Q: What does DFT (r2SCAN) give for orthorhombic SrCaMgP2 (Cmc2_1, orthorhombic)?
A: The crystallographic density Dx is 2.86 g/cm3, the E_hull (compound itself excluded from the hull) is -16 meV/atom and the atomization energy per atom is 3.75 eV per atom.

Q: What does DFT (r2SCAN) give for orthorhombic TiO(SO4) (titanium oxysulfate) (P2_12_12_1, orthorhombic)?
A: The crystallographic density Dx is 2.88 g/cm3, the E_hull (compound itself excluded from the hull) is -39 meV/atom and the atomization energy per atom is 5.34 eV per atom.
In the lab, TiO(SO4) (orthorhombic, Pmn21) shows a density of 2.96 g/cm³.

Q: What does DFT (r2SCAN) give for hexagonal Hf2AuN (P6_3/mmc, hexagonal)?
A: The crystallographic density Dx is 14.88 g/cm3, the atomization energy per atom is 6.42 eV per atom and the N(EF) is 0.286 per eV per atom.

Q: What does DFT (r2SCAN) give for monoclinic CaBi2O4 (C2/m, monoclinic)?
A: The crystallographic density Dx is 7.15 g/cm3, the E_hull (compound itself excluded from the hull) is 27 meV/atom and the atomization energy per atom is 4.42 eV per atom.